DFT results

Within HSE06 on r2SCAN+rVV10 geometries, Gd substituting for Zr at the 180° domain wall on (100) in ferroelectric orthorhombic (Pca2_1) ZrO₂ (with the tetragonal pattern kept and the polar layers in register, charge -1, defect at (0, 0, 0) of the non-polar parent's cell, one defect per 51 Å² of wall, wall moving with oxygen staying in its cation tetrahedron) (remark: not checked against measurements; the fixed cell favours places midway through a step; depends on the cell's width; uncorrected for its images' field, which can attract the wall) is found to have an energy barrier for the DW to step through the point defect, easy direction of motion of 0.000 eV, an activation energy of the single wall step that crosses the defect, taken in the harder direction of 0.001 eV, a highest overall energy barrier for domain-wall motion past the defect in the easier direction of 0.299 eV and an overall migration barrier of the domain wall past the defect in the harder direction of 0.301 eV. Within LDA on r2SCAN+rVV10 geometries, F on the O site at the 180° domain boundary on the (213̄0) plane in wurtzite ZnO (an IDB* with a kink every 2½ cells, whose step moves those kinks, charge +1, one defect per 89 Å² of wall) (remark: not checked against measurements; uncorrected for its images' field, which can attract the wall) is found to have an energy barrier for the DW to step through the point defect, easy direction of motion of 0.337 eV, an activation energy of the single wall step that crosses the defect, taken in the harder direction of 0.339 eV, a highest overall energy barrier for domain-wall motion past the defect in the easier direction of 0.682 eV and an overall migration barrier of the domain wall past the defect in the harder direction of 0.727 eV.